Rh3S4V (P-43m, cubic) was studied in r²SCAN, where its mean onsite force constant of the rhodium atoms equals 168 N/m, its mean onsite force constant of the vanadium atoms equals 359 N/m and its mean onsite force constant of the sulfur atoms equals 183 N/m. LiAg3O2 (Ibam) was studied in r²SCAN, where its mean onsite force constant of the lithium atoms equals 56 N/m, its mean onsite force constant of the silver atoms equals 127 N/m and its mean onsite force constant of the oxygen atoms equals 144 N/m. Al2MnO6Ti (R3, rhombohedral) was studied in r²SCAN+U, where its mean onsite force constant of the manganese atoms equals 178 N/m, its mean onsite force constant of the aluminum atoms equals 284 N/m, its mean onsite force constant of the titanium atoms equals 390 N/m and its mean onsite force constant of the oxygen atoms equals 242 N/m. Within r²SCAN+rVV10, AsSiTe3 (R-3, rhombohedral) is found to have a mean onsite force constant of the silicon atoms of 202 N/m, a mean onsite force constant of the arsenic atoms of 64 N/m and a mean onsite force constant of the tellurium atoms of 90 N/m.